Simulation summary

crystal & space group & functional & NiO$_2$–PtO$_2$ mixing energy (P$\bar{3}$m1 endmembers as reference) [meV per atom] \\
\hline
NiPtO$_4$ & P2/m, monoclinic & vdW-DF-C09 & 24.09 \\